Relaxed structures from a DFT study of a Ga vacancy near the interface of Al2SiO5 on GaN(0001)

They can include metastable forms and reference structures, such as a clean host or a free molecule. Learned potentials proposed many of the starting structures, and made any amorphous part.

A periodic cell (Al60Ga149H8N150O152Si30, charge +4, net moment 1 μB), relaxed in HSE06:
549
Lattice="11.037 11.47 0 -11.92 11.47 0 0.5053 -0.5656 23.5528" pbc="T T T"
N 0.461 1.658 0.041
N 2.675 3.932 0.027
N -1.166 7.821 0.041
N -4.204 8.568 0.029
N -10.446 10.128 0.036
N 9.393 10.885 0.032
N -8.313 12.372 0.037
N -3.849 17.01 0.035
N -3.396 5.535 0.082
N 1.004 10.136 0.094
N -2.069 10.859 0.082
N 3.161 12.304 0.093
N 0.051 13.127 0.065
N 2.285 15.412 0.103
N -1.595 19.309 0.072
Ga -7.807 7.541 0.528
N 4.071 9.018 0.514
Ga 6.003 9.873 0.548
Ga -3.421 12.188 0.509
Ga 8.034 12.202 0.481
Ga -6.501 12.847 0.518
Ga 4.941 12.954 0.522
Ga -4.327 15.17 0.524
Ga -0.795 3 0.625
Ga 1.417 5.254 0.597
Ga -1.602 5.987 0.601
Ga -4.763 6.812 0.639
Ga -5.577 9.804 0.564
Ga -8.628 10.535 0.596
Ga -1.217 14.464 0.643
Ga 7.131 15.196 0.559
Ga -7.497 15.65 0.629
Ga 4.09 15.983 0.602
Ga -1.988 17.467 0.614
Ga -2.954 20.57 0.64
Ga 0.571 8.356 0.661
Ga -2.525 9.069 0.714
Ga -11.79 11.363 0.697
Ga -0.338 11.397 0.745
Ga -9.695 13.597 0.67
Ga 1.819 13.652 0.714
Ga 1.02 16.762 0.652
Ga -4.919 18.439 0.676
Ga 0.189 19.799 0.673
Ga 2.742 10.55 0.786
N 4.262 7.939 1.127
N 3.749 7.703 2.392
N -3.864 3.746 2.519
N 1.468 5.326 2.531
N -7.842 7.574 2.529
N -5.605 9.878 2.525
N 5.871 9.933 2.51
N -3.432 12.166 2.482
N 8.05 12.172 2.458
N -6.507 12.912 2.485
N 4.962 12.931 2.497
N -4.305 15.216 2.491
N -7.395 16.002 2.49
N -5.163 18.288 2.547
N -0.765 2.997 2.567
N -1.63 6.045 2.553
N -4.737 6.813 2.589
N 0.585 8.358 2.576
N -2.509 9.102 2.628
N -8.699 10.619 2.552
N -11.805 11.384 2.612
N -9.607 13.677 2.589
N 1.855 13.685 2.633
N -1.221 14.458 2.587
N 4.083 15.979 2.565
N 1.002 16.777 2.593
N -2.082 17.514 2.557
N 0.138 19.811 2.595
N -2.964 20.58 2.582
N 2.74 10.677 2.685
N -0.34 11.393 2.654
Ga 5.003 6.291 3.146
Ga 0.539 1.705 3.236
Ga -2.546 2.483 3.169
Ga 2.747 4.001 3.195
Ga -0.325 4.776 3.203
Ga -3.42 5.53 3.187
Ga -6.519 6.302 3.183
Ga 1.855 7.083 3.194
Ga -1.205 7.817 3.234
Ga -4.304 8.592 3.215
Ga 7.187 8.637 3.209
Ga -7.375 9.342 3.186
Ga -10.455 10.12 3.237
Ga -2.123 10.901 3.238
Ga 9.37 10.903 3.207
Ga -5.182 11.647 3.181
Ga 6.306 11.71 3.183
Ga -8.263 12.39 3.2
Ga -2.99 13.939 3.18
Ga -6.046 14.685 3.159
Ga 5.408 14.72 3.18
Ga 2.323 15.49 3.215
Ga -0.756 16.243 3.221
Ga -3.834 16.977 3.191
Ga 1.466 18.545 3.242
Ga -1.632 19.302 3.217
Ga 4.127 9.505 3.276
Ga 0.982 10.143 3.3
Ga 3.211 12.468 3.259
Ga 0.093 13.189 3.271
N -2.536 2.475 5.119
N 2.762 4.004 5.127
N -0.31 4.775 5.137
N -3.415 5.533 5.138
N -6.521 6.302 5.139
N 4.957 6.31 5.075
N 1.912 7.085 5.115
N 7.168 8.608 5.14
N -7.391 9.36 5.145
N 9.376 10.9 5.15
N -5.188 11.658 5.132
N 6.294 11.668 5.132
N -8.278 12.411 5.147
N -2.988 13.943 5.129
N -6.078 14.716 5.099
N 5.405 14.712 5.133
N -3.864 17.005 5.129
N 0.552 1.708 5.173
N -1.191 7.835 5.169
N -4.306 8.601 5.16
N 4.097 9.374 5.176
N -10.477 10.131 5.178
N 0.993 10.132 5.219
N -2.107 10.897 5.175
N 3.204 12.425 5.197
N 0.105 13.177 5.208
N 2.312 15.473 5.167
N -0.768 16.241 5.162
N 1.44 18.545 5.184
N -1.645 19.31 5.16
Ga 0.11 -0.08 5.818
Ga 2.321 2.213 5.801
Ga -0.775 2.987 5.779
Ga -3.866 3.746 5.769
Ga 4.525 4.521 5.761
Ga 1.45 5.287 5.777
Ga -1.65 6.042 5.774
Ga -4.76 6.808 5.776
Ga 6.728 6.815 5.762
Ga -7.824 7.58 5.809
Ga 3.666 7.581 5.798
Ga 0.567 8.347 5.828
Ga -2.544 9.105 5.804
Ga 8.946 9.111 5.793
Ga -5.637 9.871 5.801
Ga 5.868 9.892 5.816
Ga -8.71 10.623 5.822
Ga -3.431 12.168 5.801
Ga 8.061 12.175 5.793
Ga -6.517 12.929 5.773
Ga 4.972 12.944 5.806
Ga 1.873 13.703 5.837
Ga -1.226 14.461 5.8
Ga -4.309 15.214 5.767
Ga 4.079 15.994 5.785
Ga 1.001 16.757 5.807
Ga -2.087 17.523 5.781
Ga 0.123 19.822 5.827
Ga 2.757 10.647 5.853
Ga -0.351 11.399 5.851
N -0.776 2.986 7.724
N -3.871 3.738 7.718
N 4.511 4.526 7.702
N 1.443 5.291 7.714
N -1.645 6.042 7.708
N -4.772 6.806 7.725
N 6.709 6.81 7.702
N 3.653 7.57 7.726
N 8.936 9.105 7.738
N -3.422 12.168 7.745
N 8.056 12.169 7.736
N -6.529 12.942 7.715
N 4.955 12.935 7.746
N -1.219 14.456 7.746
N -4.314 15.213 7.711
N 4.063 15.989 7.734
N -2.087 17.523 7.72
N 0.098 -0.084 7.775
N 2.31 2.218 7.76
N -7.833 7.578 7.753
N 0.573 8.354 7.767
N -2.545 9.099 7.75
N -5.647 9.876 7.752
N 5.843 9.877 7.751
N -8.725 10.626 7.782
N 2.754 10.62 7.8
N -0.353 11.385 7.802
N 1.867 13.683 7.795
N 0.999 16.758 7.752
N 0.122 19.838 7.78
Ga -0.322 4.768 8.343
Ga -3.427 5.539 8.307
Ga -3.864 17.012 8.306
Ga 0.528 1.705 8.382
Ga -2.537 2.481 8.373
Ga 2.755 4.015 8.371
Ga -6.536 6.292 8.406
Ga 4.955 6.291 8.395
Ga 1.895 7.065 8.386
Ga -1.205 7.825 8.356
Ga -4.321 8.587 8.376
Ga 7.171 8.588 8.373
Ga -7.406 9.341 8.441
Ga 4.088 9.333 8.426
Ga -2.131 10.875 8.426
Ga 9.358 10.884 8.405
Ga -5.2 11.672 8.352
Ga 6.288 11.671 8.372
Ga -8.273 12.406 8.396
Ga 3.206 12.406 8.414
Ga 0.087 13.175 8.407
Ga -2.981 13.952 8.379
Ga -6.091 14.725 8.351
Ga 5.387 14.73 8.366
Ga 2.312 15.483 8.405
Ga -0.765 16.242 8.36
Ga 1.446 18.546 8.398
Ga -1.647 19.309 8.378
Ga -10.485 10.147 8.467
Ga 0.984 10.138 8.463
N -3.415 5.544 10.231
N -3.848 17.019 10.23
N 0.504 1.698 10.348
N -2.531 2.49 10.335
N 2.732 4.013 10.334
N -0.316 4.759 10.291
N 4.944 6.269 10.347
N 1.892 7.062 10.314
N -1.181 7.807 10.287
N -4.337 8.573 10.322
N 7.159 8.57 10.308
N -5.206 11.7 10.279
N 6.274 11.684 10.303
N -2.97 13.968 10.34
N -6.103 14.742 10.294
N 5.37 14.739 10.31
N -0.753 16.235 10.308
N 1.44 18.547 10.334
N -1.632 19.298 10.324
N -7.413 9.319 10.401
N 4.088 9.296 10.371
N -2.174 10.865 10.396
N 9.316 10.883 10.361
N -8.277 12.406 10.359
N 3.204 12.385 10.378
N 0.072 13.162 10.372
N 2.291 15.469 10.376
N 4.482 17.737 10.366
N -10.501 10.18 10.481
N 0.962 10.163 10.467
Ga -1.658 6.036 10.841
Ga 2.285 2.211 10.868
Ga -3.883 3.789 10.851
Ga 1.424 5.305 10.943
Ga -4.77 6.775 10.887
Ga 6.725 6.783 10.889
Ga 0.564 8.319 10.932
Ga -5.635 9.893 10.922
Ga 5.856 9.873 10.936
Ga -6.514 12.946 10.927
Ga 4.968 12.943 10.931
Ga 1.856 13.666 10.907
Ga -4.323 15.269 10.855
Ga 0.992 16.785 10.95
Ga -2.093 17.514 10.852
Ga -0.779 3.01 10.96
Ga 4.494 4.512 11.003
Ga -2.563 9.024 11
Ga 8.914 9.062 11.011
Ga 2.799 10.583 11.042
Ga -0.444 11.406 11.041
Ga 11.039 11.409 11.031
Ga -3.477 12.192 10.965
Ga 8.013 12.183 10.967
Ga -1.213 14.481 10.966
Ga 4.053 15.978 11.041
Ga 0.124 19.811 10.966
Ga -7.851 7.537 11.115
Ga 3.636 7.525 11.099
Ga -8.673 10.624 11.103
H -2.378 8.718 12.493
H 9.065 8.983 12.539
O -5.51 10.344 12.645
O 2.23 2.052 12.736
O -3.897 3.784 12.7
O -1.718 5.654 12.683
O -4.672 6.36 12.668
O 6.115 10.177 12.675
O -4.361 15.304 12.707
O -2.124 17.134 12.697
O -5.056 17.899 12.678
O 1.145 5.463 12.838
O 0.857 8.161 12.761
O 3.2 10.352 12.819
O -3.581 12.547 12.842
O -6.462 13.296 12.796
O 5.035 13.27 12.798
O 1.835 13.43 12.782
O 0.748 16.958 12.844
O 0.406 19.698 12.799
O -0.378 3.149 12.872
O 4.133 4.166 12.856
O 3.524 7.078 12.873
O -8.233 10.649 12.893
O -0.866 11.842 12.899
O 10.618 11.808 12.894
O 7.898 12.471 12.858
O -0.77 14.625 12.867
O 3.694 15.603 12.903
O 3.083 18.605 12.903
Al -4.805 13.735 13.415
Al 6.691 13.693 13.421
Al 0.589 1.749 13.485
Al -0.367 4.828 13.467
Al -3.314 5.402 13.486
Al 0.169 13.22 13.499
Al -8.06 13.722 13.55
Al -0.757 16.302 13.456
Al -3.72 16.899 13.506
Al 3.454 13.657 13.613
Al 2.102 6.676 13.757
Al 1.681 18.159 13.801
Al -2.435 11.643 13.899
Al 9.055 11.577 13.918
O -3.347 10.068 14.028
Si -5.035 10.045 14.114
Si 0.461 8.807 14.184
Si 6.417 10.007 14.214
Si 0.058 20.323 14.246
Al -5.172 6.992 14.268
Al 6.349 7.034 14.283
O 1.148 10.274 14.338
Si 2.73 10.707 14.282
Si 4.244 4.784 14.377
O 8.103 10.046 14.351
Si -8.651 10.879 14.406
Si 3.773 16.208 14.428
O -10.159 10.227 14.478
O -3.4 6.987 14.616
O -5.54 8.608 14.618
O -1.041 8.75 14.62
O -3.801 18.475 14.642
O 3.286 12.203 14.662
O -1.459 20.396 14.667
O 5.515 5.608 14.805
O 5.901 8.594 14.758
O -8.449 12.46 14.758
O 5.067 17.022 14.835
O -2.751 4.453 14.865
Al -2.73 8.589 14.899
O -3.151 15.932 14.87
O 2.876 5.463 15.024
O 0.773 1.641 15.147
O 1.17 7.586 15.087
Al 8.82 8.554 15.085
O -4.742 13.795 15.101
O 6.66 13.841 15.103
O -7.805 14.739 15.062
O 3.526 14.698 15.117
O 2.478 16.997 15.094
O 0.685 19.027 15.108
O -0.344 5.298 15.245
O -5.414 11.119 15.23
O 5.905 11.173 15.17
O 0.418 13.155 15.163
O -0.672 16.665 15.231
O -2.151 12.182 15.493
O 9.276 12.242 15.464
O 3.301 10.119 15.736
O -7.949 10.321 15.835
Si -1.767 4.814 16.009
Si -2.09 16.176 15.977
Al 4.573 11.466 16.171
Al 0.066 6.792 16.4
O -3.027 9.185 16.463
Al 0.552 12.22 16.541
Al -8.243 13.7 16.521
Al -0.34 18.223 16.464
Al 1.001 0.849 16.596
Si -5.221 13.885 16.577
Si 6.202 13.938 16.59
Al -6.336 11.086 16.666
Al 2.606 4.907 16.806
O 8.674 8.621 16.825
O -6.58 12.948 16.834
O 4.757 13.155 16.815
Al 3.022 13.981 16.795
O -1.783 14.794 16.812
O -1.455 3.422 16.874
O 1.53 3.507 16.89
O 0.687 10.513 16.89
O -10.767 10.589 16.917
Al 9.013 13.075 16.88
O -2.135 17.537 16.907
O -1.844 6.136 16.957
Al -2.439 12.812 17.03
O 1.371 14.966 16.962
Al 2.355 16.573 16.957
O 2.225 12.392 17.192
O -5.412 15.344 17.174
Al 2.559 10.537 17.348
O -9.271 12.456 17.294
O 6.179 15.381 17.253
O 1.441 6.16 17.361
Al -8.881 10.649 17.369
O 1.026 17.649 17.435
O 3.901 6.678 17.491
O -0.352 8.104 17.484
O 7.325 13.085 17.528
O -0.724 19.58 17.526
O 3.854 3.789 17.6
O -4.13 13.166 17.62
O 6.737 6.828 17.69
Al -0.188 14.685 17.663
O 3.435 18.082 17.675
Al 0.122 3.254 17.775
O -4.804 6.81 17.781
O 3.551 15.417 17.763
O -0.295 1.403 17.874
Si -3.356 9.705 17.9
O 4.205 10.823 17.944
O -0.603 12.844 17.879
Si 0.335 9.395 18.034
O 6.647 9.792 17.969
O -4.954 10.206 17.955
Si -0.039 20.895 18.027
Si 8.19 9.501 18.09
Al -3.422 18.238 18.07
Al -3.076 6.759 18.239
O 1.982 9.034 18.225
O -9.44 9.066 18.187
O -7.32 10.78 18.195
O -2.537 11.178 18.214
Si 5.287 6.962 18.309
Al 2.431 7.296 18.317
O 8.921 10.951 18.376
Si -6.201 6.844 18.545
Al -6.546 15.507 18.453
Al 1.963 18.803 18.46
Al 5.105 15.543 18.609
O -3.036 8.447 18.876
Al 5.405 10.186 19.059
O -0.548 15.636 19.062
O -0.212 4.112 19.245
O 4.809 8.286 19.215
O 8.452 8.253 19.197
Al -6.201 9.895 19.166
Al 10.274 11.586 19.249
O -3.063 16.814 19.217
O -2.69 5.344 19.295
O 5.276 5.598 19.343
O -6.628 8.216 19.332
O -0.251 10.205 19.262
Al -1.193 11.633 19.278
O -0.613 21.693 19.271
Al 7.058 13.199 19.374
O -2.372 2.58 19.488
Al -4.347 13.504 19.485
O -2.659 14.083 19.456
Si -2.065 15.641 19.628
O 4.905 17.027 19.577
Si -1.789 4.121 19.715
O 5.729 14.284 19.653
O -5.811 14.489 19.705
O 6.476 11.585 19.928
O 2.242 6.979 19.968
O 1.688 18.459 20.077
O -4.338 11.996 20.425
O -0.816 0.909 20.887
O -5.955 10.097 20.932
O -1.199 12.413 20.907
Al 8.056 8.158 21.015
O 5.337 9.94 21.018
Al 5.572 5.946 21.051
O 6.41 7.451 21.129
Al 4.564 8.344 21.055
O 2.394 4.673 21.198
O 8.023 9.91 21.243
O 1.393 2.552 21.278
O -1.405 3.837 21.33
O -2.016 7.265 21.287
O -5.094 7.482 21.328
O -8.45 9.16 21.343
O -10.161 11.111 21.324
O 1.362 11.084 21.34
O 7.196 13.373 21.348
O 1.021 14.031 21.327
O -1.675 15.36 21.253
O 1.962 16.178 21.323
O -2.438 18.706 21.347
O 0.401 6.03 21.4
Si 2.401 6.296 21.398
O -3.343 9.795 21.367
Si 6.697 10.788 21.41
O 4.177 13.966 21.45
O -4.189 14.238 21.378
Al -2.07 2.136 21.522
Al 0.45 4.195 21.493
Al -5.808 5.866 21.535
Al -6.809 8.456 21.516
O 0.338 8.615 21.465
Si -4.56 10.816 21.497
Al -2.467 13.706 21.492
O -7.346 13.841 21.451
Si 5.786 14.358 21.53
O 6.223 15.908 21.517
O -0.013 17.506 21.521
Si 1.993 17.811 21.516
O 3.629 18.176 21.549
O -0.127 20.106 21.458
O 4.066 6.671 21.602
O 3.022 9.032 21.55
Si -5.819 14.484 21.613
Al 0.106 15.696 21.611
Al 0.804 0.977 21.738
Al 3.05 3.132 21.722
Al -3.498 8.087 21.676
Si -0.538 7.302 21.843
Si -9.892 9.609 21.813
Al 0.418 12.455 21.757
Al 2.652 14.645 21.812
Si 1.578 9.594 21.877
Si -0.954 18.778 21.878
O -6.041 16.072 22.024
H -2.935 4.979 22.617
H -1.573 10.228 22.617
H 9.899 10.257 22.567
H 3.591 11.709 22.629
H -7.839 11.825 22.57
H -3.31 16.5 22.571
N 2.103 6.458 23.207
N 6.694 11.082 23.217
N -4.678 11.084 23.272
N -2.018 1.928 23.417
N -2.442 13.397 23.396
N 5.881 14.135 23.436
N 1.911 17.985 23.396
N 0.222 4.165 23.466
N -5.978 5.708 23.544
N 7.755 8.065 23.49
N -6.796 8.752 23.474
N -5.603 14.064 23.459
N -0.192 15.63 23.531
